{"compound": "intermetallic CoGaSn", "space_group": "F-43m", "system": "interstitial O atom (O_{i})", "method": "r²SCAN", "volume that one added O atom takes up [Å³]": 17.3, "change of the cell's net moment with one O atom added [μB]": 0.19}
{"compound": "intermetallic Co14Ni", "space_group": "P4_2/mnm", "system": "interstitial O atom (O_{i})", "method": "r²SCAN", "volume that one added O atom takes up [Å³]": 10.3, "change of the cell's net moment with one O atom added [μB]": 0.34}